{"formula": "amorphous InGaZnO4 (cooled at 3 K/ps)", "case": "Zn atom (bonded to 5 O; 3.16 Å from the defect) at an O vacancy holding one H (charge +1; as H on metal; the missing O was bonded to 1 In, 1 Ga and 1 Zn; nearest metals In at 1.7 Å, Ga at 2.1 Å, Zn at 2.2 Å, Zn at 2.8 Å and Ga at 3.0 Å)", "xc": "LAK on r2SCAN geometries", "remark": "such values missed their lab check; a learned potential made the glass", "QCC C_Q for Zn-67 [MHz]": 22.3}
{"formula": "amorphous oxide with a metal composition of In:Ga:Zn = 1:1:2", "case": "Zn atom (bonded to 4 O at 1.91 to 2.08 Å), quenched structure 1, no defects", "xc": "r2SCAN", "remark": "such values missed their lab check; a learned potential made the glass", "QCC C_Q for Zn-67 [MHz]": 20.2, "EFG tensor asymmetry": 0.69}
{"formula": "amorphous oxide of In and Zn in the atomic ratio 1:3", "case": "Zn atom (bonded to 4 O; 2.86 Å from the defect) at interstitial H (charge +1; as a hydroxyl; nearest metals Zn at 2.4 Å, Zn at 2.4 Å, Zn at 2.5 Å, Zn at 2.9 Å and Zn at 2.9 Å)", "xc": "LAK on r2SCAN geometries", "remark": "such values missed their lab check; a learned potential made the glass; the sign means little, as η is near 1", "QCC C_Q for Zn-67 [MHz]": 22.4}
{"formula": "amorphous oxide with a metal composition of In:Ga:Zn = 1:1:4", "case": "Zn atom (bonded to 4 O at 1.95 to 1.99 Å) (the higher in coupling of 2 such), quenched structure 1, no defects", "xc": "r2SCAN with semicore states", "remark": "such values missed their lab check; a learned potential made the glass", "QCC C_Q for Zn-67 [MHz]": 3.5}